Computed values

rhombohedral Hf2Zr5C7 in R-3m, neutral carbon monovacancy (site 2 of 4), 42-atom cell
functional: r2SCAN meta-GGA
density of states N(E) averaged over approximately E_F ± 0.4 eV: 0.147 states/eV per atom

Pd5AgSi in P4/mmm, Pb substituting for Ag, 1 in 4
functional: DFT (PBEsol)
density of states N(E) averaged over approximately E_F ± 0.4 eV: 0.499 states/eV per atom

TaW3S5Se3 in P3m1, neutral Cu interstitial, 36-atom cell
functional: HSE06+D3(BJ)
density of states N(E) averaged over approximately E_F ± 0.4 eV: 0.152 states/eV per atom

tetragonal RhAg2Zn3 in P4/mmm
functional: BEEF-vdW
density of states N(E) averaged over approximately E_F ± 0.4 eV: 0.286 states/eV per atom

trigonal Ti2SiMoC4 in P3m1, silicon-site lead (site 1 of 2), 1 in 6
functional: DFT-LDA
density of states N(E) averaged over approximately E_F ± 0.4 eV: 0.388 states/eV per atom

cubic ScIrRh6 in Fm-3m, neutral iridium-on-rhodium antisite, 32-atom cell
functional: r²SCAN+SOC
density of states N(E) averaged over approximately E_F ± 0.4 eV: 0.862 states/eV per atom

tetragonal Zr2TaGe2 in P4/mbm
functional: MS2
density of states N(E) averaged over approximately E_F ± 0.4 eV: 0.485 states/eV per atom

monoclinic Ir2Ga in P2/m, iridium-site rhodium (next to 6 Ga and 7 Ir), 1 in 16
functional: r2SCAN meta-GGA
density of states N(E) averaged over approximately E_F ± 0.4 eV: 0.524 states/eV per atom

cubic Sn7C in P-43m
functional: r²SCAN+rVV10
density of states N(E) averaged over approximately E_F ± 0.4 eV: 0.325 states/eV per atom

trigonal CoAgSb2 in P-3m1
functional: r2SCAN meta-GGA
density of states N(E) averaged over approximately E_F ± 0.4 eV: 0.612 states/eV per atom

tetragonal NbMo2Pt in P4_2/mmc, molybdenum-site tantalum, 1 in 16
functional: HSE06 hybrid DFT
density of states N(E) averaged over approximately E_F ± 0.4 eV: 0.830 states/eV per atom

tetragonal MoNi2Al in P4/mmm, molybdenum-site manganese, 1 in 8
functional: N12
density of states N(E) averaged over approximately E_F ± 0.4 eV: 0.762 states/eV per atom
spin polarisation of the electronic states near the Fermi level: -3.17 %
total magnetic moment per cell: 3.037 μB
maximum site-projected spin moment: 2.878 μB

tetragonal Sc3CoAu2 in P4/mmm, scandium-site niobium (13-fold site), 1 in 12
functional: DFT-LDA
density of states N(E) averaged over approximately E_F ± 0.4 eV: 0.900 states/eV per atom
maximum site-projected spin moment: 0.001 μB

Ti6TaAlC4 in P-6m2
functional: r²SCAN+D3(BJ)-ATM
density of states N(E) averaged over approximately E_F ± 0.4 eV: 0.444 states/eV per atom

Ca4Ni in R-3m
functional: r²SCAN+rVV10
density of states N(E) averaged over approximately E_F ± 0.4 eV: 0.682 states/eV per atom

δ-MoN in P63mc, K substituting for Mo (site 2 of 2), 1 in 16
functional: r²SCAN+SOC
remark: doubtful: the cells may differ in a second way, such as a distortion that only some of them made, so their differences needn't come from the stated change
density of states N(E) averaged over approximately E_F ± 0.4 eV: 0.360 states/eV per atom